DFT results

compound	space group	system	functional	result	expt.
C1 O8 Si3	C2, monoclinic	-	r2SCAN	average electron effective mass 0.59 m0	-
C15 RbBi2	-	-	r2SCAN	a 9.603 Å	a = 9.609 Å (C15)
(10-10)-oriented Al1 Ir1 Th1 surface	P-62m, hexagonal	18.5 Å thick film	PBEsol	density of states within about 0.2 eV of the Fermi energy 0.691 states/eV per atom	-
Al4 La1	Immm, orthorhombic	yttrium substituting for lanthanum, 1 out of 5	HSE06	density of states within about 0.4 eV of the Fermi energy 0.418 states/eV per atom	-